DFT results

[HSE06 hybrid DFT] GaAl4Zn3 (R-3m, rhombohedral), under +3.6% shear between [1-100] and [11-20]: calculated band gap = 0.00 eV
[HSE06 hybrid DFT] ZnMnF4 (P-1, triclinic) (remark: not the ground state): calculated band gap = 3.76 eV
[r²SCANh] Li4Sc4Te7Se (R3m, rhombohedral): calculated band gap = 1.14 eV
[DFT-LDA] AlGa2In5N8 (P3m1, trigonal), under +3.38% shear between [1-100] and [11-20]: calculated band gap = 0.16 eV